At the GGA-PBEsol level, Y at the In position (Y_In) in D019 InNi3 (on 1 of 6 sublattice sites) (remark: doubtful: the average over energy may be far from the value at the Fermi level itself, and can even change the other way) shows a near-EF spin polarization of -16.25 %.

At the BEEF-vdW level, hexagonal NiWP (space group P-62m) shows a cell volume per atom of 12.5 Å³ per atom.